Calculated properties

Within HSE06, the yttrium scandium indium selenide Y2ScIn3Se6 (space group No. 12) is found to have a calculated E_gap of 1.0 eV.

The (001) surface of CsAlSe2 (space group C2/c) (16.6 Å film) was studied in r2SCAN, where its calculated E_gap equals 3.1 eV.

Within vdW-DF2, Al6RhNi2Co2Ru (space group No. 25) is found to have a calculated E_gap of 0.0 eV.

Within HSE06, a (001)-oriented slab of dysprosium titanium germanide DyTiGe (~8 Å thick, outermost Dy replaced by Lu) is found to have a calculated E_gap of 0.0 eV.

The (010) facet of tin tantalum niobium oxide SnTaNbO6 (space group No. 8) (7.7-Å-thick slab) was studied in LDA, where its calculated E_gap equals 2.7 eV.

Within OFR2, the Nb-Pt-Pd compound NbPtPd4 (space group No. 65) is found to have a calculated E_gap of 0.0 eV.

Within r2SCAN, the (100) facet of V-Al compound V5Al (space group No. 65) (4.3-Å-thick slab) is found to have a calculated E_gap of 0.0 eV.

Within AM05, the Ag-Cu compound AgCu2 (space group No. 151) is found to have a calculated E_gap of 0.0 eV.

Within SCAN, the molybdenum cobalt nickel silicide MoCoNiSi3 (space group No. 6) is found to have a calculated E_gap of 0.0 eV.

ZnMg3SeS2Te (space group No. 25) was studied in HSE06, where its calculated E_gap equals 2.3 eV.

A (10-10)-oriented slab of calcium rhodium indium germanide Ca3RhIn3Ge2 (film thickness ~13 Å, plane indexed on the ordered lattice, Sr replacing the outermost Ca atoms) was studied in LDA, where its calculated E_gap equals 0.0 eV.

Within HSE06, TlLaSSe(11-20) surface (space group No. 160) (6.4-Å-thick slab) is found to have a calculated E_gap of 2.0 eV.